First-principles data

DFT-r2SCAN predicts that Tl2Np2O7 in C2/m has a sizes of spin moments (with spin-orbit coupling, Np) of 0.80 μB. r2SCAN+U shifted to the HSE06 gap predicts that Ti11O18 in P1 has a refractive index at 589 nm (at 16° from a) of 2.47, a refractive index at 589 nm (at 17° from b) of 2.60 and a refractive index at 589 nm (at 19° from c) of 2.91.